According to PBEsol on r2SCAN+rVV10 geometries, a free-standing (101) film of 8 cation layers cut from polar orthorhombic (Pca21) HfO2 (polar axis c, with 1 × (O replaced by N on the positive face and O replaced by F on the negative face) per 36 Å² cell) (remark: not checked against measurements; the bare film is only metastable) has an energy change from the bare film (per pair of charges put on the faces, taking up HF and NH3 and giving off H2O, negative if favorable) of -0.537 eV.